Formula, Space group, Case, Method, Remark, top zone-centre optical mode [1/cm]
lutetium indium sulfide (LuInS2), No. 194, -, MACE-MPA-0 (machine-learned potential), without LO-TO splitting, 286
zinc hafnium oxide (ZnHfO3), No. 148, -, DFT-PBEsol, without LO-TO splitting, 655
Ti3Pt4, I4/mmm, -0.8% uniaxial strain along [100], DFT-HSE06, without LO-TO splitting, 289
Al3GaS3Se3, R3, -, DFT-PBEsol, without LO-TO splitting, 365